First-principles data

Task: estimate the r2SCAN+rVV10 result for the (100) surface of Rh3NiB2 [C2/m] (10.9 Å film).
Answer: density of states within about 0.2 eV of the Fermi level 0.835 states/eV per atom

Task: estimate the PBEsol result for the (110) surface of Sr2InSn [Fm-3m] (5.6 Å film) (remark: doubtful).
Answer: density of states within about 0.2 eV of the Fermi level 0.681 states/eV per atom

Task: estimate the rev-vdW-DF2 result for Ta$_4$NbIr$_5$(1 0 1) [P4/mmm] (11.3 Å thick layer).
Answer: density of states within about 0.2 eV of the Fermi level 0.768 states/eV per atom

Task: estimate the PBEsol result for Ca$_5$Pd$_2$(0 0 1) [C2/c] (7.6 Å thick layer).
Answer: density of states within about 0.2 eV of the Fermi level 0.603 states/eV per atom

Q: What does r2SCAN+rVV10 give for Ni$_4$Cu$_3$Zn(1 0 0) [I4/mmm] (9.9 Å thick layer) (remark: doubtful)?
A: The density of states within about 0.2 eV of the Fermi level is 1.319 states/eV per atom.

Q: What does r2SCAN give for Zr$_4$PtSi(1 0 1) [P4/mcc] (4.2 Å thick layer)?
A: The density of states within about 0.2 eV of the Fermi level is 1.164 states/eV per atom.

Q: What does LDA give for WNi$_3$(0001) [P6$_3$/mmc] (8.4 Å thick layer)?
A: The density of states within about 0.2 eV of the Fermi level is 0.795 states/eV per atom.

Q: What does WC give for Mg$_2$AuAg(1 1 0) [Fm-3m] (13.9 Å thick layer)?
A: The density of states within about 0.2 eV of the Fermi level is 0.327 states/eV per atom.

Task: estimate the r2SCAN result for CaRh$_2$Ge$_2$(1 0 0) [P4/nmm] (4.2 Å thick layer).
Answer: density of states within about 0.2 eV of the Fermi level 0.535 states/eV per atom

Task: estimate the HSE06 result for AuAg$_4$Al(0 1 0) [Cmmm] (12.5 Å thick layer).
Answer: density of states within about 0.2 eV of the Fermi level 0.255 states/eV per atom

Q: What does r2SCAN give for a thin (100)-oriented layer of MoRu$_2$Ni (~8 Å slab cut parallel to the {11-20} planes of the hexagonal parent structure)?
A: The density of states within about 0.2 eV of the Fermi level is 1.108 states/eV per atom.

Q: What does LDA give for Ni$_2$AuIn$_4$ [R-3m]?
A: The density of states within about 0.2 eV of the Fermi level is 0.473 states/eV per atom.

Q: What does r2SCAN give for Sr$_2$MnO$_3$F(1 0 0) [P4/nmm] (5.7 Å thick layer) (remark: not the ground state)?
A: The density of states within about 0.2 eV of the Fermi level is 0.106 states/eV per atom, the spin polarisation near the Fermi level is 100 % and the largest spin moment on one atom is 3.418 μB.

Task: estimate the OFR2 result for RhIn$_2$ [I4/mcm].
Answer: density of states within about 0.2 eV of the Fermi level 0.491 states/eV per atom

Q: What does PBEsol give for Mg$_2$Pd$_3$Sn [P-3m1]?
A: The density of states within about 0.2 eV of the Fermi level is 0.346 states/eV per atom, the shear modulus (Hill average) is 38.02 GPa, the Young's modulus (Hill average) is 103.3 GPa, the elastic constant C11 is 196.2 GPa, the elastic constant C12 is 93.05 GPa and the elastic constant C13 is 73.81 GPa.

Task: estimate the r2SCAN-L result for Ni$_5$Si$_2$(1 1 0) [Cccm] (10.0 Å thick layer).
Answer: density of states within about 0.2 eV of the Fermi level 0.701 states/eV per atom

Q: What does r2SCAN give for BaCu$_4$P$_2$(1 1 0) [C2/m] (11.4 Å thick layer)?
A: The density of states within about 0.2 eV of the Fermi level is 0.316 states/eV per atom.

Task: estimate the PBEsol result for Ca$_3$RhGa$_3$Ge$_2$(10-10) [P-62m] (17.8 Å thick layer).
Answer: density of states within about 0.2 eV of the Fermi level 0.621 states/eV per atom

Q: What does r2SCAN+SOC give for HfZrMoZn [F-43m]?
A: The density of states within about 0.2 eV of the Fermi level is 0.820 states/eV per atom and the mean Fermi velocity is 3.645 10⁵ m/s.

Task: estimate the MS0 result for Ta$_2$Pd(1 1 0) [Fmmm] (13.8 Å thick layer).
Answer: density of states within about 0.2 eV of the Fermi level 0.810 states/eV per atom

Q: What does AM05 give for BaZn [P63/mmc]?
A: The density of states within about 0.2 eV of the Fermi level is 0.596 states/eV per atom.

Task: estimate the r2SCAN result for a thin (001)-oriented layer of yttrium hypocarbide (Y$_2$C) (≈8 Å thick, Y → Sc substitution at the outermost Y sites).
Answer: density of states within about 0.2 eV of the Fermi level 0.634 states/eV per atom

Task: estimate the mBEEF result for Zr$_3$Fe$_2$Cu [P4/mmm].
Answer: density of states within about 0.2 eV of the Fermi level 0.536 states/eV per atom

Task: estimate the HSE06 result for the (10-11) surface of Ti7Sn4 [R-3m] (14.3 Å film).
Answer: density of states within about 0.2 eV of the Fermi level 0.636 states/eV per atom

Q: What does r2SCAN give for Ca$_3$MgIn$_4$(1 1 0) [P4/mmm] (10.5 Å thick layer) (remark: doubtful: the cells may differ in a second way, such as a distortion that only some of them made, so their differences needn't come from the stated change)?
A: The density of states within about 0.2 eV of the Fermi level is 0.455 states/eV per atom.

Q: What does HSE06 give for the (110) surface of RhPt [I41/amd] (6.8 Å film)?
A: The density of states within about 0.2 eV of the Fermi level is 0.844 states/eV per atom.

Task: estimate the HISS result for Sc$_2$In$_3$(1 0 0) [P4/m] (17.7 Å thick layer).
Answer: density of states within about 0.2 eV of the Fermi level 0.479 states/eV per atom

Task: estimate the r2SCAN+rVV10 result for the (11-20) surface of Ru4Rh3Ni [P-6m2] (5.4 Å film).
Answer: density of states within about 0.2 eV of the Fermi level 1.270 states/eV per atom, spin polarisation near the Fermi level -12.80 % and largest spin moment on one atom 1.006 μB

Q: What does MS-PBEl give for Cs$_2$TcBr$_4$I$_2$ [I4/mmm]?
A: The density of states within about 0.2 eV of the Fermi level is 1.497 states/eV per atom.

Q: What does PBEsol give for PdZrSb$_2$(1 0 0) [P4/nmm] (8.5 Å thick layer)?
A: The density of states within about 0.2 eV of the Fermi level is 0.690 states/eV per atom.

Task: estimate the r2SCAN+rVV10 result for SrCa$_2$Zn$_3$(1 1 0) [P4/mmm] (7.8 Å thick layer).
Answer: density of states within about 0.2 eV of the Fermi level 0.818 states/eV per atom

Q: What does HSE03 give for hcp gold(11-20) [P6$_3$/mmc] (7.1 Å thick layer) (remark: doubtful)?
A: The density of states within about 0.2 eV of the Fermi level is 0.216 states/eV per atom.